DFT results

Measurements on In0.5Al0.5N (alloy, wurtzite, P63mc) find an optical gap of 2.56 eV (film, sputtered on sapphire, degenerate n-type 10^20-10^21 cm-3, Burstein-Moss shifted). GW (G0W0 from PBE) gives tetragonal ordered In0.5Al0.5N (space group P4/mmm, No. 123) a calculated lowest direct bandgap of 3.183 eV.

HSE06@PBE predicts that Ga5P4Sb (space group Imm2) has a calculated lowest direct bandgap of 1.248 eV.